Computed values

aqueous cleavage of the Si-O bond of Si(CH2Cl)(OH)2-OSiH3 (a cluster model of a low-k film or a silane's monolayer) by HF2⁻, 3 extra explicit H2O, [etchant] = 1 M, associative pathway / ωB97M-V/SMD//B3LYP-D4 (remark: this method missed its lab check) / Gibbs free energy of the reactant complex relative to the separated reactants at 25 °C 13.3 kJ mol⁻¹ / free energy of TS1 (Si–F formation with H transfer) relative to the isolated reactants at 25 °C 51.8 kJ mol⁻¹ / G(adduct intermediate) − G(separated reactants) at 25 °C 32.7 kJ mol⁻¹ / relative Gibbs energy of TS2 (Si-O cleavage and H transfer, 25 °C, separated reactants = 0) 51.9 kJ mol⁻¹ / G(product complex) − G(separated reactants) at 25 °C 18.3 kJ mol⁻¹
α-cristobalite SiO2(101) with 4.9 single silanols per nm², O atom (in Cl2HHfO2; bonded to O and Hf; accepting an H bond from O) of the adsorbed product of the step O-HfCl3* + H2O2 → O-HfCl2(OOH)* + HCl (earlier: HfCl4 binds at O-H and loses Cl as HCl), coverage 0.61 per nm² / r2SCAN ΔSCF on r2SCAN+rVV10 geometries (remark: not checked against measurements; the product may have lower forms; less sure, as electrons probably drifted into a level that the hole pulls down) / O 1s CLS vs. gaseous H2O2 (O site bonded to H and O) -1.71 eV / final-state (screening) part of the O 1s shift (relative to O bonded to H and O in gaseous H2O2) -2.19 eV
amorphous form of InGaZnO4, O atom (bonded to 1 Ga and 2 Zn; 3.88 Å from the defect) at an O vacancy holding two H (charge 0; as two H on metals; the missing O was bonded to 2 In and 1 Zn; nearest metals In at 2.0 Å, In at 2.4 Å, Zn at 3.2 Å, Ga at 3.3 Å and Ga at 3.6 Å) / r2SCAN (remark: such values missed their lab check; a learned potential made the glass) / oxygen-17 quadrupolar coupling C_Q 4.55 MHz / EFG asymmetry parameter η 0.47
Σ15 (5-12)[11-2] symmetric tilt grain boundary in diamond-cubic Si / r2SCAN (remark: not checked against measurements; may depend on the cell's size) / excess energy of the grain boundary per unit area 0.812 J/m² / V_exc/A 0.20 Å